HfTa2CN2 (space group I4mm, No. 107)
functional: HSE06
calculated energy band gap: 0.00 eV

Sn4As7N (space group R3, No. 146)
functional: r²SCAN+rVV10
volume per atom: 22.2 Å3/atom

InB4As2P3 (space group R3m)
functional: r²SCAN+SOC
volume per atom: 15.0 Å3/atom

Ga4AsP3 (space group P-43m, No. 215)
functional: r2SCAN
density: 4.449 g/cc
mean distance to the closest neighbouring atom: 2.377 Å
length of lattice vector a: 5.504 Å
avg. distance from P to its 4 NNs: 2.370 Å
avg. distance from As to its 4 NNs: 2.423 Å

FeAgO4 (space group I-4, No. 82), on the lattice of RuAgO4
functional: PBEsol
magnetization M: 0.17 μ_B/atom

Rb2SnCl6 (space group R-3)
functional: r2SCAN
lowest Γ-point phonon frequency excluding acoustic modes (imaginary reported as negative): 28.68 cm^-1
ε∞ (isotropic average): 2.738
direction-averaged n(0): 1.655
experiment: Rb2SnCl6 (Fm-3m): refractive index 1.658 (at 589 nm)

MgSc2HfO6 (space group R3)
functional: BLYP
CBM effective mass: 2.97 mₑ

Li3Nb3Fe2OsSn3 (space group Imm2)
functional: PBEsol
B0: 164 GPa

LaYPt2 (space group Amm2, No. 38), -0.8% biaxial strain in the (001) plane
functional: HSE06
lowest Γ-point phonon frequency excluding acoustic modes (imaginary reported as negative): 68.12 cm^-1

chalcopyrite ZnGeAs2 (space group I-42d)
functional: r2SCAN
lowest Γ-point phonon frequency excluding acoustic modes (imaginary reported as negative): 74.77 cm^-1

CsN3 (space group R-3m, No. 166)
functional: G0W0+BSE
exciton binding energy (lowest direct state): 3.466 eV
photon energy of the first optically allowed exciton resonance: 5.727 eV
index of refraction at 589 nm (excitons included): 1.538

Rb2CaCd2Te4 (space group C2/m)
functional: WC
calculated direct band gap: 1.297 eV

Ca3Cu2 (space group P-3m1, No. 164)
functional: optPBE-vdW
average DOS within approximately ±0.2 eV of the Fermi level: 0.864 states/eV per atom

hexagonal CdSe, at 2 GPa
functional: r2SCAN
length of lattice vector a: 4.291 Å
lattice parameter c: 7.005 Å
density: 5.690 g/cc
mean distance to the closest neighbouring atom: 2.626 Å
shortest Cd–X distance (X in the first shell): 2.626 Å
longest Cd–X distance (X = first-shell neighbor): 2.631 Å
experiment: CdSe (hexagonal, P63mc) at ambient pressure: density 5.68 g/cm³ (single crystal, 293 K); CdSe (wurtzite, P63mc) at ambient pressure: a = 4.3, c = 7.007 Å

CuHg2AlS4 (space group I-42m, No. 121)
functional: SCAN
remark: doubtful: it includes the strain energy of another functional's geometry
heat of formation: -0.56 eV/atom

Ta3NbN4O4 (space group P1)
functional: PBEsol
volume per atom: 10.6 Å3/atom

Ga5AsSb4 (space group Cm)
functional: PET-OMAD-S (machine-learned potential)
heat of formation: -0.15 eV/atom

LuNbS4 (space group I4_1/a, No. 88)
functional: r2SCAN
maximum zone-centre vibrational frequency of the computational cell: 418.4 cm^-1

CaAg2SiSe2S2 (space group C2, No. 5)
functional: TM
E_mix (ref. CaAg2SiSe4 and CaAg2SiS4, both I222): 2.843 meV/atom

Ge3Te4 (space group R-3m, No. 166)
functional: optB86b-vdW
remark: doubtful: it includes the strain energy of another functional's geometry
heat of formation: -0.09 eV/atom

In4AlSb5 (space group I-4m2), +2.25% shear strain between [110] and [001]
functional: r2SCAN
calculated direct band gap: 0.314 eV

CdBe4SSe4 (space group I-4m2, No. 119)
functional: PBEsol
volume per atom: 18.2 Å3/atom

LaTeF (space group P6_3/mmc, No. 194)
functional: AM05
heat of formation: -2.75 eV/atom

Ga6Si5 (space group R-3c)
functional: PET-MAD-S 1.6 (machine-learned potential)
shear modulus (VRH average): 47.71 GPa
modulus of elasticity (Hill average): 118.7 GPa
stiffness matrix element C11: 136.8 GPa
stiffness matrix element C12: 45.18 GPa
stiffness matrix element C13: 45.11 GPa
stiffness matrix element C33: 153.3 GPa